crystal  functional  remark  ΔE of reaction with adsorbates at infinite separation [eV]
surface reaction PH(ads) → H(ads) + P(ads) on Ru(0001)  RPBE//rev-vdW-DF2  not checked against measurements  -0.51